DFT results

r²SCAN+D3(BJ) run on FeV2S6 in C2/m, +2% uniaxial strain along [010], other dimensions held finished: density of electronic states g(E) within roughly 0.2 eV on either side of the Fermi level = 0.320 states/eV per atom, E_strain = 1.959 meV/atom, uniaxial stress (+ tensile, − compressive) = 2.183 GPa
PET-OMat-S+D3(BJ) (machine-learned potential) run on PbBeZn2Se4 in P3m1 finished: enthalpy of formation = -0.51 eV per atom
HSE12 run on trigonal Zr3NbAl2C2 in P3m1, #156 finished: density of electronic states g(E) within roughly 0.2 eV on either side of the Fermi level = 0.221 states/eV per atom
SevenNet-l3i5 (machine-learned potential) run on tetragonal Na2Sc2As2O in I4/mmm, #139 finished: V/N = 20.1 Å³/atom
r2SCAN meta-GGA run on trigonal Cd4Zn4Se7Te in P3m1, #156 (remark: doubtful: the gap is so narrow that the bands may be inverted) finished: directional harmonic mean hole mass ⟨1/m_h*⟩⁻¹ = 0.306 m_e
DFT (PBEsol) run on rhombohedral Hg2Cd3SSe4 in R3m, #160 finished: calculated band gap E_g = 0.00 eV
B1WC run on Mg2SnS4 in I-42m, +2.4% biaxial strain in the (100) plane finished: calculated direct band gap = 3.553 eV [observed: unstrained Mg2SnS4 (orthorhombic, Pnma): band gap = 2.05 eV (approximate)]
DFT-LDA run on trigonal Cr2MoSe4Te2 in P3m1, #156 (remark: not the ground state; doubtful) finished: V/N = 20.8 Å³/atom